Simulation summary

crystal	symmetry	system	functional	remark	result
free-standing fluorite (Fm-3m) CeO2(111) slab with 5 cation layers	-	with 3 NH in place of 3 O per face in a 51 Å² surface unit cell	r²SCAN on r²SCAN+rVV10 geometries	not checked against measurements	surface energy σ (mean of both faces, relative to the crystal and free NH3 and H2O at 0 K) 2.14 J/m²; energy relative to the bulk cubic (fluorite, Fm-3m) phase and free NH3 and H2O at 0 K 682.0 meV per cation; reaction energy ΔE per replacement of O with NH on the pristine film, consuming NH3 and releasing H2O (negative if favourable) 1.379 eV
Rh_Si in the outermost plane of the mixed Ru/Si-terminated CsCl-type RuSi(110) surface	-	-	RPBE on rescaled rev-vdW-DF2 geometries	the same calculation in rev-vdW-DF2 missed its lab check on pure metals	reaction energy ΔE for host + Rh(s) → Rh-substituted host + Si(s) 1.67 eV; segregation energy ΔE_seg referenced to a like site 4.2 Å beneath the surface (negative values favour this site) -0.48 eV
post-reaction complex for the gas-phase ligand metathesis WH3F3 + SiH4 → WH4F2 + SiH3F	-	2S+1 = 1	ωB97X-D3(BJ)	-	Si–F distance (bond formed in the reaction) 1.66 angstrom; Si-F Mayer bond order (bond formed by the reaction) 0.85
amorphous In-Ga oxide (In:Ga = 1:5)	-	O atom (bonded to 1 In and 2 Ga; 3.80 Å from the defect) at interstitial H (charge +1; as a hydroxyl; nearest metals Ga at 2.5 Å, Ga at 2.6 Å, In at 2.8 Å, Ga at 2.8 Å and Ga at 2.8 Å)	DFT-r2SCAN	not checked against measurements; a learned potential made the glass; includes a lasting rearrangement of the glass; without the cell's charged background, about 0.2 eV higher per unit of positive charge; with the core hole its sign may differ	initial-state chemical shift of the O 1s binding energy from its mean in the defect-free film 0.05 eV; initial-state ΔBE(O 1s) vs. the same atom without the defect 0.06 eV
transition state of the gas-phase protolysis Ti(CH3)(NH2)Cp2 + NH3 → Ti(NH2)2Cp2 + CH4	-	singlet reaction channel	ωB97X-D3(BJ)	-	absolute frequency of the imaginary mode 349 cm^-1; total Hirshfeld charge of the reactant 1 fragment -0.09 e
bare AlN(10-10)	-	ordered monolayer of the phosphonic acid C11H25O4P (R-PO(OH)2 → RPO3H* + H*, R = 11-hydroxyundecyl, H* on a surface anion), 3.24 molecules per nm², 1 per cell	rev-vdW-DF2	protons moved, so the layer isn't quite the equation's product	number of gauche defects in the tails 0 per cell; average number of bonds anchoring the adsorbate to the surface 2 per molecule; mean bonding distance between oxygen in the molecule and aluminum in the surface 1.75 angstrom
cubic scandium oxide	-	Al–vacancy defect pair (Al_Sc–Va_O), charge +2, on the Sc site with 6 O at 2.08 to 2.16 Å, atom: Al with 5 O at 1.82 to 1.95 Å, part of the defect	PBEsol ΔSCF on r²SCAN geometries	such values missed their lab check, which had only other elements	Al 2p binding energy minus that of aluminum substituting for scandium in charge state 0 0.44 eV
diamond cubic Si	Fd-3m	B on Si's site next to interstitial Ni, charge 0, spin 1/2, about Cs symmetry, nucleus: Si with 4 Si at 2.36 to 2.44 Å and 1 Ni at 2.44 Å, 2.44 Å from the atom with the most spin, mean of 2 alike	r²SCAN on HSE06 geometries	another electronic state than HSE06's	net unpaired spin inside the atomic Voronoi polyhedron 0.033 electrons
(101) surface of α-cristobalite SiO2 with 4.9 Q³ silanols per nm²	-	reaction O-H* + Si(OEt)4 + H2O → O-Si(OEt)3* + EtOH + H2O (first ligand exchange), computational cell spanning 1.63 nm^2	r²SCAN+rVV10	-	lower limit on ν_i of the TS imaginary mode 873 cm^-1
amorphous phase of In-Ga-Zn-O with 1:4:1 cation stoichiometry	-	Ga atom (bonded to 5 O; 3.61 Å from the defect) at interstitial H (charge -1; as a hydroxyl; nearest metals Ga at 2.5 Å, Ga at 2.6 Å, In at 2.8 Å, Ga at 2.8 Å and Ga at 3.6 Å)	HSE06 on r²SCAN geometries	such values missed their lab check; a learned potential made the glass; metals trap two of the electrons, and in HSE06 such forms are almost never as stable as charge +1	quadrupole interaction constant C_Q of the ⁷¹Ga nucleus 20.1 MHz
a-HfO2 with OH coverage of 6.7 nm⁻²	-	C atom (bonded to 2 H, N and C) of intact adsorbed HNEtMe, surface coverage 0.84 nm⁻²	r²SCAN+rVV10	one small patch, and a learned potential made the glass	minimum C–H bond length 1.09 angstrom; maximum C–H bond length 1.10 angstrom; bond length d(C-N) 1.48 angstrom; r(C-C) 1.51 angstrom; perpendicular height above the outermost heavy atom of the adsorbate-free substrate -0.3 angstrom
Ti(N(CH3)2)Cl adsorbed on Si/Ti-terminated Ti5Si3(0001)	-	-	rev-vdW-DF2	the program warned about an electronic state	d_Ti–C of the adsorbed species 2.56 angstrom; d_Ti–Cl of the adsorbed species 2.41 angstrom